Indium as a solute on the (111) face of Co (space group Fm-3m) (unreconstructed, with the B step (close-packed, with a triangular microfacet), on the vicinal (332) surface with terraces 11.3 Å wide, one In per 7.3 Å of step, with In as an adatom on the terrace, in an hcp hollow) was studied in PBEsol (remark: not checked against measurements; on a coarse k-mesh), where its site energy referenced to the most favourable on-terrace adatom site equals 0.01 eV.